DFT results

Ca2LaNi4Ga2 in C2/m by DFT-r2SCAN -> R at λ = 450 nm 54 %, R at λ = 550 nm 55 %, R at λ = 633 nm 56 %, R at λ = 650 nm 57 %
Au1 C2 Ga1 Ta4 in #187 by DFT-r2SCAN -> hyperbolic spectral bandwidth Δ(ħω) 0.19 eV, mean interband ε″ (800–2500 nm) 37
Au1 Cs1 S3 Sn1 in #12 by DFT-HSE06 -> theoretical smallest direct gap 2.63 eV, theoretical electronic band gap E$_g$ with SOC included 2.46 eV, theoretical smallest direct gap including spin–orbit coupling (SOC) 2.56 eV
Co1 In3 Sc4 in #123 by r2SCAN + spin-orbit coupling -> μ$_{orb}$ of Co (spins ∥ c) 0.046 μ_B, Co orbital magnetic moment (spin quantization axis along a) 0.054 μ_B
LuPd2Ge in Pnma by DFT-r2SCAN -> number of electrons in occupied 5d states per Lu atom 2.0, barycentre of the filled part of the Lu 5d band referenced to the Fermi energy -3.01 eV, number of electrons in occupied 4f states per Lu atom 14, barycentre of the filled part of the Lu 4f band referenced to the Fermi energy -5.30 eV, number of electrons in occupied 4d states per Pd atom 9.3, barycentre of the filled part of the Pd 4d band referenced to the Fermi energy -3.61 eV
Ba3 Nd1 O9 Ru2 in #194 by DFT-HSE06 (remark: 4f levels left out) -> theoretical smallest direct gap 1.60 eV
Ce6Mg23Ge in Fm-3m by DFT-r2SCAN -> absorption cross section per unit volume of a small sphere in water from 400 to 700 nm 16 μm²/μm³, absorption cross section per unit volume of a small sphere in water from 700 to 1350 nm 4.5 μm²/μm³
Y2FeAgC in P4/mmm by DFT-r2SCAN -> ΔH$_f$ -0.3 eV atom⁻¹
Al10 La1 Rh2 in #63 by DFT-r2SCAN -> worst-axis ρ$_{0λ}$ 38.4 ×10⁻¹⁶ Ω m²
SiS2 in P21/c by r2SCAN+rVV10 -> rate of change of the band gap with pressure -208 meV/GPa, theoretical volumetric deformation potential of the energy gap 3.51 eV, theoretical logarithmic volume derivative of the minimum direct bandgap 4.01 eV, incompressibility K 16.9 GPa
Au7 Mg2 Pd2 in #71 by DFT-r2SCAN -> mean Bader charge on magnesium atoms 1.65 e, mean Bader charge on palladium atoms -0.19 e, mean Bader charge on gold atoms -0.42 e
Ba2 Ga1 Pt3 in #25 by DFT-r2SCAN -> DOS at E$_F$ with SOC 0.50 per eV per atom
Ba1 Cu1 Rh2 in #160 by DFT-r2SCAN -> ΔH$_f$ -0.1 eV atom⁻¹
Ga1 O1 Sb1 Sc4 in #63 by DFT-r2SCAN -> ΔH$_f$ -1.5 eV atom⁻¹
Gd2ThP3 in Immm by DFT-r2SCAN -> ΔH$_f$ -1.8 eV atom⁻¹
Mo1 Nb3 O8 in #8 by r2SCAN+U -> energy above the hull (EAH) 108 meV per atom, mass density 5.01 g/cc